First-principles data

| Compound | Functional | Valence offset (film less substrate) [eV] | Conduction offset (film less substrate) [eV] |
|---|---|---|---|
| Fm-3m NaCl(100) on P21/c Ba2TiO4(001) | r²SCAN+rVV10 with HSE06 band edges | -0.888 | 0.0325 |
| tungsten diselenide (0001) on ruthenium diantimonide (010) | r²SCAN+rVV10 with HSE06 band edges | 0.162 | 1.06 |
| zinc telluride (100) on manganese telluride (101̄0), coincidence cell 2 | r²SCAN+rVV10 with HSE06 band edges | -0.779 | 0.190 |
| cubic cadmium selenide (110) on magnesium heptaboride (011) | r²SCAN+rVV10 with HSE06 band edges | -1.14 | -1.91 |
| lithium fluoride (100) on SiGe(110), coincidence cell 2 | r²SCAN+rVV10 with HSE06 band edges | -4.49 | 6.35 |
| potassium chloride (110) on silver thioarsenite (112̄0) | r²SCAN+rVV10 with HSE06 band edges | -2.90 | 1.92 |
| aluminum nitride (101̄0) on gold(I) iodide (001) | r²SCAN+rVV10 with HSE06 band edges | -1.43 | 2.12 |
| F-43m InP(110) on Fm-3m PbS(110), fit 3 | r²SCAN+rVV10 with HSE06 band edges | -0.245 | 0.693 |
| sodium iodide (100) on silver iodide (100) | r²SCAN+rVV10 with HSE06 band edges | -1.13 | 1.06 |
| cubic zinc sulfide (110) on aluminum antimonide (110) | r²SCAN+rVV10 with HSE06 band edges | -1.50 | 0.350 |
| monoclinic gallium oxide (100) on gold(I) bromide (001) | r²SCAN+rVV10 with HSE06 band edges | -2.11 | -0.449 |
| strontium selenide (100) on Rb₂PtS₂(001), coincidence cell 2 | r²SCAN+rVV10 with HSE06 band edges | -2.01 | -1.48 |
| F-43m InP(110) on I4/mcm SrS2(001), fit 2 | r²SCAN+rVV10 with HSE06 band edges | -0.999 | -1.99 |
| calcium titanate (001) on AlInP₂(100) [zincblende (110)] | r²SCAN+rVV10 with HSE06 band edges | -3.45 | -1.71 |
| magnesium orthogermanate (110) on zinc gallate (110) | r²SCAN+rVV10 with HSE06 band edges | -0.579 | 0.252 |
| P2/c LuTaO4(11-1) on P2/c InNbO4(11-1) | r²SCAN+rVV10 with HSE06 band edges | 0.126 | 0.965 |